Calculated properties

V_O near the SiO2/polar-face 4H-SiC interface (model 4), 3.3 Å into the amorphous SiO2 from interface 1, the Si face, (0001), of 4H-SiC against SiO2, total charge 0, reaction: Si-Si + a free H atom → Si• + H-Si, or a bridge of H by r2SCAN (remark: one path at one site in one model; may include a change elsewhere in the stack; a doubtful saddle; no saddle lies above both ends; not checked against measurements) => E_TS vs. neutral site + free H atom -0.08 eV